First-principles data

Within DFT-r2SCAN, Ti3PdO (No. 140) (remark: the magnetic order is undecided) is found to have a largest atomic moment of 0.37 μB, a magnetisation of 0.23 T, a size of the spin polarisation at Fermi level of 19 % and a lead of parallel spins over the best other order of 4 meV per magnetic atom.
Cu2ZnSiSe4 (Pmn21) was studied in an optimally tuned hybrid (PBE-based), where its tuned share of exact exchange at short range equals 26.2 % and its spread of the Wannier function that it's tuned on equals 4.17 Å².
TaNi2Se2S (No. 11) was studied in r²SCAN+rVV10, where its exfoliation energy equals 22.93 meV/Å².
MnFe7(AsO4)8 (No. 6) was studied in r²SCAN+U, where its shear modulus equals 43 GPa and its Young's modulus equals 103 GPa.
Within r²SCAN+rVV10, AgBiW2O8 (C2/m) is found to have a calculated band gap of 2.90 eV.
Within DFT-r2SCAN, a neutral vacant Cu site in AgCuCdSiS4 (No. 82) (Cu-rich) is found to have a formation energy of 0.66 eV.
ScTi4N6 (No. 63) was studied in DFT-r2SCAN, where its formation energy equals -1.84 eV/atom.
Sr4Mg3BeCo4(PO4)8 (P1) was studied in r²SCAN+U, where its magnetic moment equals 0.00 μB/atom.
The (201) surface plane of tricalcium divanadate (No. 12) was studied in DFT-r2SCAN, where its adsorption energy of H on an anion equals 0.25 eV.
Within DFT-r2SCAN, the (101) surface plane of AgZn2GaO4 (No. 121) (remark: may be polar) is found to have a surface energy of 1.23 J/m2.
Within DFT-r2SCAN, ScAsO3 (No. 160) is found to have an electronic permittivity by r2SCAN of 3.75.
Within DFT-r2SCAN, Nb5Te (No. 65) is found to have a volume of 18.5 Å³/atom.